Calculated properties

At the GGA-PBE level, TiWO5 (Amm2) (+0.75% biaxial strain in the (100) plane) shows an a-axis lattice constant of 3.784 Å, a lattice constant b of 3.854 Å, a unit-cell edge length c of 12.94 Å, a theoretical density of 5.486 g/cm3, a mean nearest-neighbor separation of 1.902 Å and a d$_{min}$(O–first shell) of 1.831 Å.
According to GGA-PBEsol, NiLa$_2$SiO$_6$ (P4/mmm, no. 123) (at 3 GPa) (remark: not the ground state) has an a-axis lattice constant of 3.720 Å, a unit-cell edge length c of 7.664 Å, a theoretical density of 7.210 g/cm3, a mean nearest-neighbor separation of 1.961 Å, a d$_{min}$(Ni–first shell) of 1.860 Å and a first-shell Ni bond distance (max.) of 1.860 Å.